Computed values

Within r2SCAN, Na2PdS2 (space group Cmc21) is found to have a polaron mass for holes of 3.3 m_e.

Within HSE06 + SOC, Ba4Si2Te5Se3 (space group P1) is found to have an undoped Seebeck coefficient α at 900 K (scattering rate ∝ DOS) of 318 uV/K.

Ba4Sb2O(101) (I4/mmm) on top of CaMg2Bi2(0001) (P-3m1) was studied in r2SCAN+rVV10 with HSE06 band edges (remark: this method missed its lab check), where its VBO (Ba4Sb2O − CaMg2Bi2) equals -0.70 eV.

Within r2SCAN + SOC, Ba3CeFe2O8 (space group P-3m1) is found to have a cerium orbital moment m_orb for the [0.50 1 0.39] spin direction of -0.040 Bohr magnetons, an iron orbital moment m_orb for the [0.50 1 0.39] spin direction of 0.013 Bohr magnetons and a m_orb(Fe) for M ∥ a of 0.014 Bohr magnetons.

AgHg2InTe4 (space group I-42m) was studied in r2SCAN+rVV10, where its electric field gradient Vzz at Hg equals -0.65 ×10²¹ V/m², its asymmetry parameter of the electric field gradient at Hg equals 0.00, its magnitude of e²qQ/h at the Hg site equals 6.11 MHz and its Hg NQR frequency ν_NQR (highest line) equals 3.06 MHz.

Within r2SCAN with HSE06 band edges, the Ga self-interstitial in In3GaO6 (space group R-3) (at the allowed chemical potentials that minimize its formation energy) (remark: further charges may be stable) is found to have a defect formation energy with EF halfway between the VBM and CBM of -0.97 eV.

Within r2SCAN+rVV10, MgS(100) (Fm-3m) with a Ni3Sn4(100) (C2/m) overlayer is found to have an interface dipole Δ of 1.03 eV.

Ti2NbCo3 (space group Imma) was studied in r2SCAN, where its stiffness constant D in the magnon dispersion E = Dq² equals 646 meV Å² and its magnetic exchange stiffness (Aex) equals 12 pJ/m.

2H-SiC (space group P63mc) was studied in r2SCAN, where its powder SHG coefficient equals 5.03 pm/V, its d_max for E(2ω) ∥ E(ω) equals 5.58 pm/V and its Miller's delta equals 0.028 pm/V.

CsHgAsS3 (space group P21/c) was studied in r2SCAN+rVV10, where its magnitude of e²qQ/h at the Hg site equals 245 MHz and its Hg NQR frequency ν_NQR (highest line) equals 134 MHz.

Sr4IrBi (space group C2/c) was studied in r2SCAN, where its spin polarization at the Fermi level equals -10 %.

Within r2SCAN+rVV10, antimonene/TeO2 bilayer is found to have an interface dipole Δ of 0.074 eV.

LiSrMnBr6 (space group P312) was studied in HSE06, where its largest magnitude of the magnetisation integrated over one Mn-centred atomic sphere equals 4.21 Bohr magnetons.

Within r2SCAN, CaZnIn4 (space group Cmcm) is found to have an energy above the convex hull of 50 meV atom⁻¹.

Within r2SCAN, Y2Fe2Rh2IrB4 (space group Fmmm) is found to have an electric field gradient Vzz at Fe of 1.48 ×10²¹ V/m² and an asymmetry parameter of the electric field gradient at Fe of 0.00.

Within r2SCAN + SOC, V6AuGe (space group Pm-3) is found to have a magnetocrystalline anisotropy K of -0.15 MJ/m³ and a MAE of -0.018 meV per magnetic atom.

Within r2SCAN, CaYZnIn (space group P4mm) is found to have an electric field gradient Vzz at Y of 3.04 ×10²¹ V/m² and an asymmetry parameter of the electric field gradient at Y of 0.00.

Ba8PtAgAu2 (space group P2/m) was studied in r2SCAN, where its magnitude of e²qQ/h at the Au site equals 64.3 MHz and its Au NQR frequency ν_NQR (highest line) equals 36.2 MHz.

Within r2SCAN, La3Fe2Si7 (space group Cmmm) (remark: With all its spins parallel, the crystal lies 26 meV per spin above this order in r2SCAN, which is far less than in the model. So its spins don't follow the model, and none of these values can be relied on) is found to have a critical temperature for antiferromagnetic order of 177 K, a mean-field ordering temperature of 276 K, a spin-wave bandwidth of 187 meV, a spin-wave velocity vsw (maximum) of 64 km/s and a magnon velocity (minimum) of 28 km/s.

Within r2SCAN, SrIrCuGe2 (space group I-4m2) is found to have a magnitude of e²qQ/h at the Ir site of 234 MHz and an Ir NQR frequency ν_NQR (highest line) of 117 MHz.

The 197Au Mössbauer resonance in Ba3Pt2Au (space group Cmmm) was studied in r2SCAN, where its nuclear quadrupole splitting of Au equals -0.29 mm/s, its electric field gradient Vzz at Au equals -2.44 ×10²¹ V/m² and its asymmetry parameter of the electric field gradient at Au equals 0.87.

MnRh5Pd2 (space group I4/mmm) was studied in r2SCAN + SOC, where its μ_orb of Mn (spins ∥ [1 −1 0]) equals 0.029 Bohr magnetons, its μ_orb of Pd (spins ∥ [1 −1 0]) equals 0.016 Bohr magnetons, its local orbital moment on Mn for spin quantisation along the c axis equals 0.024 Bohr magnetons and its local orbital moment on Pd for spin quantisation along the c axis equals 0.016 Bohr magnetons.

A substitutional Mn impurity at the Zn site in Cu2ZnSiTe3S (space group Cm) (at the allowed chemical potentials that minimize its formation energy) was studied in r2SCAN with HSE06 band edges, where its defect formation energy at the valence band maximum (q = 0) equals 0.15 eV.

Within r2SCAN+rVV10 with HSE06 band edges, PtSb(10-10) (P63/mmc) deposited on Bi2Se3O10(110) (C2/c) (remark: this method failed a lab check: a barrier's change between two metals on one substrate) is found to have a barrier height ΦBn of 0.90 eV.

Holes in AgMgGaF6 (space group P-31c) was studied in HSE06 + SOC (remark: The holes are so heavy that they may hop rather than move in bands, which the calculation assumes), where its maximum power factor divided by relaxation time at 300 K equals 20 ×10¹⁰ W/(m K² s).

Within r2SCAN, MgZrO3 (space group R3c) is found to have an electron polaron effective mass of 7.7 m_e.

Within r2SCAN+U, FeAs3O9 (space group Cc) is found to have a one-dimensional rms displacement of Fe atoms at 298 K of 0.083 Å, a one-dimensional rms displacement of As atoms at 298 K of 0.081 Å and a one-dimensional rms displacement of O atoms at 298 K of 0.113 Å.

Interstitial Nb in fergusonite YNbO4 (space group C2/c) (in the growth that favours it most) was studied in r2SCAN with HSE06 band edges, where its defect formation energy at the valence band maximum (q = +5) equals -12.24 eV, its defect formation energy at the valence band maximum (q = +4) equals -9.63 eV, its defect formation energy at the valence band maximum (q = +3) equals -6.98 eV, its defect formation energy at the valence band maximum (q = +2) equals -4.01 eV, its defect formation energy at the valence band maximum (q = +1) equals -0.48 eV and its defect formation energy at the valence band maximum (q = 0) equals 3.29 eV.

CsV4S8 (space group C2) was studied in r2SCAN, where its μ0M equals 0.17 T.

La4IrTe2S (space group P2/m) was studied in r2SCAN+rVV10, where its electric field gradient Vzz at Ir equals -43.6 ×10²¹ V/m², its asymmetry parameter of the electric field gradient at Ir equals 0.23, its magnitude of e²qQ/h at the Ir site equals 861 MHz and its Ir NQR frequency ν_NQR (highest line) equals 434 MHz.

Within HSE06, the Al–C complex (Al_Si–C_O) in quartz (SiO2) (space group P3221) (remark: Al_Si–C_O(+3) may not be converged) is found to have a spin magnetic moment in the +3 charge state of 0 Bohr magnetons.

Within r2SCAN, HfNb2Pd5Pt4 (space group I4/mmm) is found to have an electric field gradient Vzz at Pt of 4.21 ×10²¹ V/m² and an asymmetry parameter of the electric field gradient at Pt of 0.02.